Computed values

AM05 predicts that BaAg2SiS4 in I222 (remark: doubtful: it includes the strain energy of another functional's geometry) has a formation energy of -0.86 eV per atom.

optB88-vdW predicts that Mg4Si3GeN8 in P1 (remark: doubtful: it includes the strain energy of another functional's geometry) has a formation energy of -1.21 eV per atom.

Measurements on MgGa2 (phase not stated) find a formation enthalpy of -27.72 kJ/mol (derived from measured fusion and liquid mixing enthalpies, fusion and mixing calorimetry). PBEsol gives MgGa2 in No. 191 a formation energy of -0.13 eV per atom.

PBEsol predicts that MgLu2O4 in Imma has a formation energy of -3.25 eV per atom.

LDA gives Pt2CuAl in No. 139 a formation energy of -0.71 eV per atom.

SOGGA predicts that WNbO4 in Imm2 has a formation energy of -1.97 eV per atom.

PBEsol gives Fe2As2O7 in No. 12 a formation energy of -1.12 eV per atom.

revTPSS predicts that In3As2Sb in No. 44 (remark: doubtful: it includes the strain energy of another functional's geometry) has a formation energy of -0.11 eV per atom.

Experimentally, Ga2Se3 (phase not stated) has a formation enthalpy of -0.841 eV/atom (298 K, emf cell). PBEsol predicts that gallium(III) selenide in No. 109 has a formation energy of -0.55 eV per atom.

HSE06 gives Sc4Sb3Se in No. 25 a formation energy of -1.29 eV per atom.

r2SCAN predicts that SrCuGa in No. 194 has a formation energy of -0.28 eV per atom.

PBEsol predicts that BaCaIn2AsP in No. 12 has a formation energy of -0.67 eV per atom.

MACE-MPA-0 (machine-learned potential) gives Pb2HfOS3 in No. 71 a formation energy of -1.30 eV per atom.

r2SCAN+D3(BJ)-ATM gives Y3RhZn2 in No. 123 a formation energy of -0.57 eV per atom.

r2SCAN gives Fr2KLaI6 in No. 225 a formation energy of -1.89 eV per atom.

SevenNet-0 (machine-learned potential) predicts that Rb2CdF2I2 in I4/mmm has a formation energy of -1.86 eV per atom.

LDA predicts that ordered Sn0.5Ge0.25Si0.25 in No. 160 has a formation energy of 0.09 eV per atom.

PBEsol gives LiCa2La3Co3Cu3 in No. 5 a formation energy of 0.03 eV per atom.

r2SCAN predicts that Fe5Ir in No. 65 has a formation energy of -0.12 eV per atom.

PET-MAD-S 1.6 (machine-learned potential) gives Ti4C3 in No. 65 a formation energy of -0.98 eV per atom.

HSE06 predicts that SrPbMgO2ICl in Cm has a formation energy of -1.99 eV per atom.

LDA gives SrIn5 in No. 191 a formation energy of -0.31 eV per atom.

HSE06 gives V3GaC2 in No. 194 a formation energy of -0.66 eV per atom.

SevenNet-l3i5 (machine-learned potential) predicts that Cu3InC in No. 221 has a formation energy of 0.39 eV per atom.